Calculated properties

ordered Zn₀.₇₅Cd₀.₂₅Te [Amm2] was studied in HSE06 (remark: doubtful: it includes the strain energy of another functional's geometry), where its enthalpy of mixing ΔH_mix from the P42/mnm end members ZnTe and CdTe equals 10.66 meV/atom.